Calculated properties

When Ni9O10 (space group P-1) is calculated with r²SCAN+U, the net magnetization is 0.00 μ_B/atom.
We ran r2SCAN on Ca2CuAlO4 (space group No. 123) and found that its net magnetization is 0.00 μ_B/atom.